- Nb5VMo2 (C2), -3% strain applied along the [100] axis: r²SCAN computed band-gap energy 0.00 eV
- Ba5In (P4/mmm): MACE-MPA-0 (machine-learned potential) GH 6.88 GPa, modulus of elasticity (Hill average) 17.55 GPa, c11 23.94 GPa, c12 7.55 GPa, c13 10.09 GPa, c33 15.62 GPa
- TaRhNiLi (I-4m2), constrained to the TaRhNiCu lattice: r2SCAN+rVV10 average DOS within approximately ±0.2 eV of the Fermi level 0.513 states/eV per atom, mean magnitude of the group velocity on the Fermi surface 4.544 10⁵ m/s, largest atomic spin magnetic moment 0.000 μ_B
- TiMo2SiC2 (P63/mmc): PET-OMAD-S (machine-learned potential) enthalpy of formation -0.53 eV per atom
- La2PtAl3 (R-3m): DFT-LDA average DOS within approximately ±0.2 eV of the Fermi level 0.567 states/eV per atom
- Heusler TiCo2Al: EAM (force field) lowest zone-center optical phonon frequency (negative if imaginary) 171.8 1/cm
- HfMoPtS6 (P3m1): r2SCAN+rVV10 mean atomic volume 19.7 Å³/atom
- Li2AuSi (F-43m), constrained to the Li2AuGe lattice: BEEF-vdW average DOS within approximately ±0.2 eV of the Fermi level 0.285 states/eV per atom, mean magnitude of the group velocity on the Fermi surface 8.996 10⁵ m/s, direction-averaged Drude plasma frequency 6.411 eV, ρ × λ (directional average) 11.33 10⁻¹⁶ Ω m²
- In2PbBi2 (C2/m): GGA-PBEsol (remark: without LO-TO splitting) maximum zone-center phonon frequency (no LO-TO splitting) 106 1/cm
- K4IBrCl2F4 (Amm2), under biaxial strain of -4.5% in the (001) plane: r²SCAN (remark: without LO-TO splitting) maximum zone-center phonon frequency (no LO-TO splitting) 373 1/cm
- K2HgBr3Cl (Cm): DFT-LDA computed direct band gap 2.147 eV
- WZnAl2 (I-4m2), under biaxial strain of +2% in the (001) plane: r²SCAN (remark: without LO-TO splitting) maximum zone-center phonon frequency (no LO-TO splitting) 336 1/cm
- In3GaTe6 (R3): GGA-PBEsol lowest zone-center optical phonon frequency (negative if imaginary) 30.11 1/cm
- PrTeF (P4/nmm): HSE net spin moment 0.67 μB per atom
- Ca3In6BiSb2 (C2/m): r²SCAN (remark: doubtful: the k-mesh, or the interpolation on it, may be too coarse) Γ-point frequency of the computational cell's topmost phonon branch 177.9 1/cm
- YZrZn2 (P4/mmm): GGA-PBEsol (remark: without LO-TO splitting) maximum zone-center phonon frequency (no LO-TO splitting) 175 1/cm
- Sr2LuFeO6 (Fm-3m): GGA-PBEsol (remark: not the ground state) lowest zone-center optical phonon frequency (negative if imaginary) -120.6 1/cm
- LaY3Ag2 (P4/mmm): SG4 enthalpy of formation -0.20 eV per atom
- BaCdGa3 (F222): HSE computed band-gap energy 0.00 eV
- Ge3S5Se (Cm), +3% (001) biaxial strain, out-of-plane dimension fixed: r2SCAN+rVV10 computed direct band gap 0.589 eV
- Pb3GeO8 (R-3): GGA-PBEsol (remark: doubtful: the gap is so narrow that the bands may be crossed or inverted) computed band-gap energy 0.02 eV
- Sc2CSe (P63/mmc): DFT-LDA average DOS within approximately ±0.2 eV of the Fermi level 0.108 states/eV per atom
- HfSe (P-6m2): RPA@r2SCAN enthalpy of formation -1.31 eV per atom
- Cu2SiS2Se (Imm2), constrained to the Cu2GeS2Se lattice: r2SCAN+D3(BJ) computed band-gap energy 0.40 eV